Calculated properties

Crystal; Space group; System; Method; Result
Ga3OCl5; #2; -; r²SCAN+rVV10; total magnetic moment per atom 0.00 μB per atom
NiO; Fm-3m; temperature: 300; HSE06; "τ_4ph⁻¹/τ_tot⁻¹ for heat-carrying phonons at T = 300 K (HSE06, Boltzmann equation) 9.0 %; phonon mean free path at 50% cumulative lattice thermal conductivity at 300 K (BTE, HSE06) 166.2 nm"
Zr4Nb4Ni; C2/m; -; PBEsol; "electron-phonon-coupling-weighted log-average phonon energy 13.2 meV; intrinsic London penetration depth 87 nm; intrinsic coherence length ξ_0 11 nm; superconducting gap variation over the Fermi surface 21 %; product λ⟨ω²⟩ of EPC constant and mean square phonon frequency 291 meV²"
delafossite copper aluminum oxide; #166; temperature: 300; r²SCAN+U; "relative weight of four-phonon processes in the scattering of heat-conducting phonons at 300 K (r2SCAN+U Boltzmann transport) 10.0 %; r2SCAN+U BTE phonon MFP at 50% thermal conductivity accumulation at 300 K 71.6 nm; r2SCAN+U isotope effect P = κ_pure/κ_nat − 1 on the lattice thermal conductivity at 300 K 1.5 %"